First-principles data

CaH2GeO4 [I-42d]; DFT-PBEsol; mean electron effective mass: 0.43 m_e
ordered PbHf0.5Ti0.5O3 [P4mm]; mBJ (remark: doubtful); mean electron effective mass: 1.41 m_e
TaVO5 [P21/m], +1.5% biaxial strain in the (010) plane; DFT-r2SCAN (remark: doubtful); mean electron effective mass: 2.49 m_e
ordered SnS0.125Se0.875 [Cm]; rev-vdW-DF2 (remark: doubtful); mean electron effective mass: 0.21 m_e
BAl2PAs2 [Imm2]; PBE+D3(BJ); mean electron effective mass: 0.35 m_e
PbCdS2O6 [Pm], -0.75% biaxial strain in the (001) plane; DFT-PBEsol; mean electron effective mass: 1.08 m_e
B2NP [Cmm2]; PBE+D3(BJ); mean electron effective mass: 0.42 m_e
ordered Sc0.75In0.25N [I4/mmm]; DFT (LDA); mean electron effective mass: 0.27 m_e
ordered Mg0.2Zn0.8O [I-4m2], -3% biaxial strain in the (100) plane; DFT-PBE; mean electron effective mass: 0.19 m_e
ordered GaP0.2As0.8 [I-4m2]; DFT-PBEsol; mean electron effective mass: 0.04 m_e
Ba2InTaO6 [P4/mmm], -0.5% biaxial strain in the (110) plane; DFT-PBE (remark: doubtful); mean electron effective mass: 0.45 m_e
hexagonal CsMgCl3 [P63/mmc], +1.5% uniaxial strain along [0001]; DFT-PBE; mean electron effective mass: 0.39 m_e